Computed values

CsCa3Pt [P21/c] / r2SCAN meta-GGA / calculated band gap: 0.00 eV
Cs11La13N2Se3S20 [Pm] / r2SCANh / magnetization M: 0.00 Bohr magnetons per atom
Al3AsS3 [C222_1] / r2SCAN+rVV10 / formation enthalpy: -1.03 eV/atom
Y2Sc2O4(OH)2Se [R-3m] / vdW-DF-cx / mass per unit volume: 4.55 g/cm³ / E_hull (compound itself excluded from the hull): 69 meV/atom
Ni8Pt8B [Amm2] / r2SCAN meta-GGA / mass per unit volume: 15.61 g/cm³ / E_hull (compound itself excluded from the hull): 20 meV/atom / cohesive energy of the solid: 5.37 eV/atom / D(EF): 0.89 per eV per atom
CuBe4CoO6 [P6_3/mmc] / r2SCAN+U / formation enthalpy: -2.37 eV/atom
CaLaAlSi [Amm2] / r2SCAN meta-GGA / E_hull (compound itself excluded from the hull): 54 meV/atom / D(EF): 0.43 per eV per atom
SrCrF4 [I4/mcm], (100) surface, against: Si / r2SCAN+rVV10 / semi-local DFT ionization potential (IP): 4.98 eV / semi-local DFT electron affinity (EA): 2.39 eV
LaY2Co [Pnma] / r2SCAN meta-GGA / mass per unit volume: 5.70 g/cm³ / E_hull (compound itself excluded from the hull): 13 meV/atom / cohesive energy of the solid: 4.27 eV/atom / D(EF): 0.72 per eV per atom
K2CdSnO4 (100) surface [I-4] / r2SCAN meta-GGA / ionization energy: 5.94 eV
KCaBiF6 [Cmcm] / DD-RSH-CAM with spin-orbit coupling / calculated band gap: 7.80 eV
BiMg16Zr7O32 [P2/m] / r2SCAN meta-GGA / formation enthalpy: -3.08 eV/atom